DFT results

SrZn2P (strontium zinc phosphide) in I-4m2, No. 119
functional: PBEsol
ρ_0λ averaged over transport directions: 20.76 10⁻¹⁶ Ω m²
basal-plane ρλ: 18.68 10⁻¹⁶ Ω m²
ρλ product along [001]: 26.71 10⁻¹⁶ Ω m²
Poisson's ratio (Voigt–Reuss–Hill average): 0.320
longitudinal wave speed c_L in a polycrystal: 4.275 km s⁻¹
polycrystalline shear wave velocity: 2.201 km s⁻¹